DFT results

## O* on the Ir monolayer of Ir/Os/Ru(0001) with -3.5% applied strain
PET-MAD (a learned potential) results
O adsorption energy at 1/4 ML: -2.23 eV
O adsorption energy from 1/4 to 1/2 ML: -1.91 eV
O adsorption energy from 1/2 to 1 ML: -0.479 eV
upright O vibration at 1/4 ML: 524 cm⁻¹

## oxygen on Cu(111) at +2.7% strain
r2SCAN (VASP, four layers) results
O adsorption energy at 1/4 ML: -1.84 eV
O adsorption energy from 1/4 to 1/2 ML: -0.581 eV
O adsorption energy from 1/2 to 1 ML: 0.842 eV

## oxygen on a monolayer of W on W on Mo(110) at +2% strain
PET-MAD (a learned potential) results
O adsorption energy at 1/4 ML: -4.89 eV
O adsorption energy from 1/4 to 1/2 ML: -5.01 eV
O adsorption energy from 1/2 to 1 ML: -4.42 eV
upright O vibration at 1/4 ML: 489 cm⁻¹

## oxygen on a monolayer of Mg on Pt(111) at +8.3% strain
PET-MAD (a learned potential) results
O adsorption energy at 1/4 ML: -5.31 eV
O adsorption energy from 1/4 to 1/2 ML: -4.96 eV
O adsorption energy from 1/2 to 1 ML: -3.75 eV
upright O vibration at 1/4 ML: 399 cm⁻¹

## O* on the Re monolayer of Re/Pt/Au(111) with +2% applied strain
r2SCAN (VASP, free layers: 2, k points: 12, layers: 4) results
O adsorption energy at 1/4 ML: -4.34 eV
O adsorption energy from 1/4 to 1/2 ML: -4.45 eV
O adsorption energy from 1/2 to 1 ML: -2.19 eV
upright O vibration at 1/4 ML: 387 cm⁻¹

## oxygen on a monolayer of Pb on Pb on Tl(0001) at +4% strain
PET-MAD (a learned potential) results
O adsorption energy at 1/4 ML: -2.58 eV
O adsorption energy from 1/4 to 1/2 ML: -2.65 eV
O adsorption energy from 1/2 to 1 ML: -2.71 eV
upright O vibration at 1/4 ML: 244 cm⁻¹

## O/Hf(0001) at +3% strain
the mean of r2SCAN and BEEF-vdW results
O adsorption energy at 1/4 ML: -6.32 eV
O adsorption energy from 1/4 to 1/2 ML: -6.15 eV
O adsorption energy from 1/2 to 1 ML: -5.42 eV
change in work function at 1/4 ML: -0.30 eV
energy of swapping the top two layers under oxygen: 0.00 eV/atom

## oxygen on a monolayer of Cu on Rh on Ru(0001) at +3% strain
BEEF-vdW (Quantum ESPRESSO, free layers: 2, layers: 4) results
O adsorption energy at 1/4 ML: -1.89 eV
O adsorption energy from 1/4 to 1/2 ML: -0.87 eV
O adsorption energy from 1/2 to 1 ML: 0.429 eV

## O on Os–Rh–Os(0001)
PET-MAD (a learned potential) results
O adsorption energy at 1/4 ML: -3.97 eV
O adsorption energy from 1/4 to 1/2 ML: -3.35 eV
O adsorption energy from 1/2 to 1 ML: -2.76 eV
upright O vibration at 1/4 ML: 510 cm⁻¹

## oxygen on a monolayer of Tc on Co on Ru(0001)
the mean of r2SCAN and BEEF-vdW results
O adsorption energy at 1/4 ML: -3.76 eV
O adsorption energy from 1/4 to 1/2 ML: -3.44 eV
O adsorption energy from 1/2 to 1 ML: -3.01 eV
change in work function at 1/4 ML: 0.15 eV
upright O vibration at 1/4 ML: 509 cm⁻¹
energy of swapping the top two layers under oxygen: 0.12 eV/atom

## chemisorbed oxygen on Ir(111)
PET-MAD (a learned potential) results
O adsorption energy at 1/4 ML: -2.75 eV
O adsorption energy from 1/4 to 1/2 ML: -2.39 eV
O adsorption energy from 1/2 to 1 ML: -1.14 eV
upright O vibration at 1/4 ML: 480 cm⁻¹

## oxygen on a monolayer of Re on Rh on Re(0001)
the mean of r2SCAN and BEEF-vdW results
O adsorption energy at 1/4 ML: -3.60 eV
O adsorption energy from 1/4 to 1/2 ML: -3.36 eV
O adsorption energy from 1/2 to 1 ML: -3.07 eV
upright O vibration at 1/4 ML: 519 cm⁻¹
energy of swapping the top two layers under oxygen: 0.28 eV/atom

## O/Re(0001) at -1.3% strain
r2SCAN (VASP) results
O adsorption energy at 1/4 ML: -3.66 eV
O adsorption energy from 1/4 to 1/2 ML: -3.58 eV
change in work function at 1/4 ML: 0.19 eV
upright O vibration at 1/4 ML: 571 cm⁻¹

## O/Be(0001) at -4.9% strain
the mean of r2SCAN and BEEF-vdW results
remark: the structure didn't stay intact
O adsorption energy at 1/4 ML: -3.51 eV
O adsorption energy from 1/4 to 1/2 ML: -2.71 eV
O adsorption energy from 1/2 to 1 ML: 0.495 eV
upright O vibration at 1/4 ML: 553 cm⁻¹
energy of swapping the top two layers under oxygen: 0.00 eV/atom

## -1.5%-strained Pd(1 ML)/Os(0001) surface with adsorbed oxygen
the mean of r2SCAN and BEEF-vdW results
O adsorption energy at 1/4 ML: -0.741 eV
O adsorption energy from 1/4 to 1/2 ML: -0.122 eV
O adsorption energy from 1/2 to 1 ML: 1.19 eV
change in work function at 1/4 ML: 1.01 eV
upright O vibration at 1/4 ML: 456 cm⁻¹
energy of swapping the top two layers under oxygen: 0.058 eV/atom

## O/Nb(110) at -2% strain
PET-MAD (a learned potential) results
O adsorption energy at 1/4 ML: -5.74 eV
O adsorption energy from 1/4 to 1/2 ML: -5.48 eV
O adsorption energy from 1/2 to 1 ML: -4.98 eV
upright O vibration at 1/4 ML: 486 cm⁻¹